LAK on r2SCAN geometries gives an O atom (bonded to 2 In and 1 Zn; 3.22 Å from the defect) at an O vacancy holding one H (charge +1; as H on metal; the missing O was bonded to 2 In and 1 Ga; nearest metals Ga at 1.8 Å, In at 2.2 Å, In at 3.0 Å, Ga at 3.7 Å and Ga at 3.7 Å) in a-InGaZnO$_4$ (remark: such values missed their lab check; a learned potential made the glass) a quadrupole coupling C_Q of ¹⁷O of 4.54 MHz. r2SCAN predicts that an O atom (bonded to 2 In, 1 Ga and 1 Zn; to 2 In and 1 Ga without the defect; 3.56 Å from the defect) at an O vacancy (charge 0; the missing O was bonded to 1 In, 1 Ga and 2 Zn; nearest metals Zn at 1.6 Å, Zn at 1.7 Å, In at 2.1 Å, Ga at 2.9 Å and Ga at 3.7 Å) in a-In–Ga–Zn–O with cation ratio In:Ga:Zn = 1:1:2 (remark: such values missed their lab check; a learned potential made the glass; includes a lasting rearrangement of the glass) has a quadrupole coupling C_Q of ¹⁷O of 4.02 MHz and a field-gradient asymmetry η of 0.50. HSE06 on r2SCAN geometries gives an O atom (bonded to 4 In; 3.50 Å from the defect) at interstitial H (charge -1; as a hydroxyl; nearest metals Zn at 2.4 Å, In at 2.7 Å, In at 2.8 Å, Ga at 2.9 Å and In at 3.1 Å) in a-In–Ga–Zn–O with cation ratio In:Ga:Zn = 2:2:1 (remark: such values missed their lab check; a learned potential made the glass; metals trap two of the electrons, and in HSE06 such forms are almost never as stable as charge +1) a quadrupole coupling C_Q of ¹⁷O of -1.58 MHz. r2SCAN gives an O atom (bonded to 2 Ga and 1 Zn; 3.20 Å from the defect) at interstitial H (charge -1; as H on metal; nearest metals Zn at 1.6 Å, Ga at 1.8 Å, Zn at 2.8 Å, Zn at 2.9 Å and Ga at 2.9 Å) in a-In–Ga–Zn–O with cation ratio In:Ga:Zn = 1:3:2 (remark: such values missed their lab check; a learned potential made the glass; usually not the lowest form at this charge) a quadrupole coupling C_Q of ¹⁷O of 5.40 MHz and a field-gradient asymmetry η of 0.52. HSE06 on r2SCAN geometries gives an O atom (bonded to 1 Ga and 2 Zn; 3.83 Å from the defect) at interstitial H (charge +1; as a hydroxyl; nearest metals Ga at 2.4 Å, Ga at 2.6 Å, Zn at 2.6 Å, Zn at 2.6 Å and Zn at 2.6 Å) in a-Ga-Zn-O (cation ratio Ga:Zn = 1:1) (remark: such values missed their lab check; a learned potential made the glass; includes a lasting rearrangement of the glass; the sign means little, as η is near 1) a quadrupole coupling C_Q of ¹⁷O of 4.91 MHz. r2SCAN with semicore states predicts that an O atom (bonded to 2 In and 2 Ga at 1.87 to 2.22 Å) in a-In–Ga–Zn–O with cation ratio In:Ga:Zn = 4:1:1 (defect-free, melt-quenched sample 4) (remark: such values missed their lab check; a learned potential made the glass) has a quadrupole coupling C_Q of ¹⁷O of 3.06 MHz. r2SCAN gives an O atom (bonded to 2 In and 2 Zn; 3.40 Å from the defect) at interstitial H (charge +1; as a hydroxyl; nearest metals Zn at 2.3 Å, Zn at 2.6 Å, Zn at 2.7 Å, In at 2.8 Å and In at 2.8 Å) in a-In–Ga–Zn–O with cation ratio In:Ga:Zn = 4:2:3 (remark: such values missed their lab check; a learned potential made the glass; the sign means little, as η is near 1) a quadrupole coupling C_Q of ¹⁷O of 2.91 MHz and a field-gradient asymmetry η of 0.92. LAK on r2SCAN geometries gives an O atom (bonded to 4 In; 2.69 Å from the defect) at interstitial H (charge -1; as H on metal; nearest metals In at 1.9 Å, In at 2.0 Å, In at 2.2 Å, In at 3.2 Å and Zn at 3.3 Å) in a-In-Zn-O (cation ratio In:Zn = 5:1) (remark: such values missed their lab check; a learned potential made the glass; usually not the lowest form at this charge) a quadrupole coupling C_Q of ¹⁷O of 2.34 MHz. HSE06 on r2SCAN geometries predicts that an O atom (bonded to 3 Ga; 2.90 Å from the defect) at an O vacancy holding two H (charge +2; as one H on metal and a hydroxyl; the missing O was bonded to 3 Ga; nearest metals Ga at 1.8 Å, Ga at 1.8 Å, Ga at 2.6 Å, Ga at 3.1 Å and Ga at 3.5 Å) in amorphous Ga2O3 (remark: such values missed their lab check; a learned potential made the glass) has a quadrupole coupling C_Q of ¹⁷O of 6.13 MHz. r2SCAN with semicore states gives an O atom (bonded to 1 In and 3 Ga at 1.84 to 2.52 Å) in amorphous In-Ga-Zn oxide (In:Ga:Zn = 1:2:1) (defect-free, quenched sample 2) (remark: such values missed their lab check; a learned potential made the glass) a quadrupole coupling C_Q of ¹⁷O of 4.03 MHz. LAK on r2SCAN geometries gives an O atom (bonded to 2 Ga; 3.23 Å from the defect) at an O vacancy holding one H (charge +1; as H on metal; the missing O was bonded to 3 Ga; nearest metals Ga at 1.7 Å, Ga at 1.8 Å, Ga at 2.2 Å, Ga at 3.5 Å and Ga at 3.5 Å) in a-Ga-Zn-O (cation ratio Ga:Zn = 5:1) (remark: such values missed their lab check; a learned potential made the glass) a quadrupole coupling C_Q of ¹⁷O of -4.94 MHz. HSE06 on r2SCAN geometries gives an O atom (bonded to 3 In and 1 Zn at 1.95 to 2.30 Å) in a-In-Zn-O (cation ratio In:Zn = 1:1) (defect-free, melt-quenched sample 3) (remark: such values missed their lab check; a learned potential made the glass) a quadrupole coupling C_Q of ¹⁷O of -1.83 MHz. HSE06 on r2SCAN geometries gives an O atom (bonded to 2 In and 1 Ga; 2.94 Å from the defect) at an O vacancy holding one H (charge +1; as H on metal; the missing O was bonded to 4 In; nearest metals In at 2.0 Å, In at 2.3 Å, In at 2.5 Å, In at 2.7 Å and In at 3.6 Å) in amorphous In-Ga-Zn oxide (In:Ga:Zn = 2:1:1) (remark: such values missed their lab check; a learned potential made the glass) a quadrupole coupling C_Q of ¹⁷O of 6.17 MHz. LAK on r2SCAN geometries gives an O atom (bonded to 2 In and 1 Ga; 3.74 Å from the defect) at an O vacancy (charge 0; the missing O was bonded to 2 In and 1 Ga; nearest metals Ga at 1.6 Å, In at 1.9 Å, In at 2.6 Å, In at 3.5 Å and In at 3.7 Å) in amorphous In-Ga-Zn oxide (In:Ga:Zn = 3:1:1) (remark: such values missed their lab check; a learned potential made the glass; it may ionize in a larger cell) a quadrupole coupling C_Q of ¹⁷O of 5.03 MHz. HSE06 on r2SCAN geometries gives an O atom (bonded to 2 In and 2 Zn at 1.95 to 2.17 Å) in a-In–Ga–Zn–O with cation ratio In:Ga:Zn = 5:1:3 (defect-free, melt-quenched sample 2) (remark: such values missed their lab check; a learned potential made the glass) a quadrupole coupling C_Q of ¹⁷O of -1.84 MHz. r2SCAN with semicore states predicts that an O atom (bonded to 2 Ga at 1.84 to 1.89 Å) in a-Ga-Zn-O (cation ratio Ga:Zn = 2:1) (defect-free, melt-quenched sample 2) (remark: such values missed their lab check; a learned potential made the glass) has a quadrupole coupling C_Q of ¹⁷O of 4.57 MHz.